At the SevenNet-0+D3(BJ) (machine-learned potential) level, tetragonal BaCaW2S8 (#82) (remark: doubtful: the cell and its end members may not have kept one structure) shows an energy of mixing ΔE_mix (reference states: BaWS4 and CaWS4, both in space group I41/a) of 9.840 meV per atom.